## ordered W0.5Mo0.5O3 in R3
r2SCAN results
density ρ: 5.79 g/cm3
E_compound − E_competing phases: 19 meV per atom
E_coh: 6.00 eV/atom

## B4Ca2Rh3Ru3 in P6/mmm
r2SCAN results
density ρ: 7.79 g/cm3
E_compound − E_competing phases: 24 meV per atom
E_coh: 5.83 eV/atom
electronic DOS g(EF): 0.54 per eV per atom

## Ag5Cl7 in P-1
HSE06 results
density ρ: 4.27 g/cm3
E_compound − E_competing phases: 37 meV per atom

## half-Heusler BiHfRh
r2SCAN results
density ρ: 12.55 g/cm3
E_compound − E_competing phases: -106 meV per atom
E_coh: 5.43 eV/atom

## BO4P in P2/c
r2SCAN results
density ρ: 3.00 g/cm3
E_compound − E_competing phases: 28 meV per atom
E_coh: 5.94 eV/atom
experimental value: BO4P (tetragonal, I-4): density = 2.804 g/cm³ (X-ray density, grown by chemical transport)

## MnO2 in Pnnm
r²SCAN+U results
density ρ: 4.70 g/cm3
E_compound − E_competing phases: 22 meV per atom
experimental value: MnO2 (phase not stated): density = 5026 kg/m³ (298 K)

## O4PdS in C2/c
r2SCAN results
density ρ: 3.95 g/cm3
E_compound − E_competing phases: 9 meV per atom
E_coh: 4.13 eV/atom

## B5CuScTi2 in Cmcm, ISPIN = 1
r2SCAN results
density ρ: 4.88 g/cm3
E_coh: 6.27 eV/atom
electronic DOS g(EF): 0.156 per eV per atom

## Co2FeS4 in Imma
r2SCAN results
density ρ: 4.51 g/cm3
E_compound − E_competing phases: 58 meV per atom
E_coh: 4.19 eV/atom
electronic DOS g(EF): 0.33 per eV per atom

## Pb2TiReO6 in Imma
r²SCAN+U results
density ρ: 8.93 g/cm3
E_compound − E_competing phases: 41 meV per atom
electronic DOS g(EF): 0.26 per eV per atom

## AlBe4Cu in P63mc
r2SCAN results
density ρ: 3.69 g/cm3
E_compound − E_competing phases: 12 meV per atom
E_coh: 3.87 eV/atom
electronic DOS g(EF): 0.08 per eV per atom

## ScY in P-6m2
PBE results
density ρ: 3.87 g/cm3
E_compound − E_competing phases: 49 meV per atom
E_coh: 4.10 eV/atom
electronic DOS g(EF): 2.03 per eV per atom

## BaHg2MgO4 in I4/mcm
r²SCAN+rVV10 results
density ρ: 7.23 g/cm3
E_compound − E_competing phases: 62 meV per atom
E_coh: 3.82 eV/atom

## MnFe3B4 in Pm
PBE results
density ρ: 6.85 g/cm3
E_compound − E_competing phases: 1 meV per atom
E_coh: 5.86 eV/atom
electronic DOS g(EF): 0.58 per eV per atom

## La3Mg4Ag2 in P-62m
PBE results
density ρ: 4.92 g/cm3
E_compound − E_competing phases: 33 meV per atom
E_coh: 2.84 eV/atom
electronic DOS g(EF): 1.06 per eV per atom

## MgPt2Sc in P4/mmm
r2SCAN results
density ρ: 11.48 g/cm3
E_compound − E_competing phases: -17 meV per atom
E_coh: 5.41 eV/atom
electronic DOS g(EF): 0.32 per eV per atom

## CrLiO4Tc in Pc
r²SCAN+U results
density ρ: 5.09 g/cm3

## CuIK2O6 in Fm-3m
r²SCAN+rVV10 results
density ρ: 5.01 g/cm3
E_compound − E_competing phases: 136 meV per atom
E_coh: 3.35 eV/atom
electronic DOS g(EF): 0.41 per eV per atom

## CaCo2F7Na in Imma
r²SCAN+U results
density ρ: 3.75 g/cm3

## hexagonal Li2O2 in P63/mmc
r2SCAN results
density ρ: 2.39 g/cm3
E_coh: 3.74 eV/atom
experimental value: density = 2.36 g/cm³ (given as specific gravity)

## Br6Mg2Tl in P-1
r²SCAN+rVV10 results
density ρ: 4.67 g/cm3
E_coh: 2.97 eV/atom

## CoF4 in P21/c
PBE+U results
density ρ: 2.98 g/cm3

## OsPSb in Pmn21
r2SCAN results
density ρ: 10.51 g/cm3
E_coh: 4.96 eV/atom

## CuMnO2Tl in Ima2
r2SCAN results
density ρ: 7.62 g/cm3
E_compound − E_competing phases: 178 meV per atom
E_coh: 4.05 eV/atom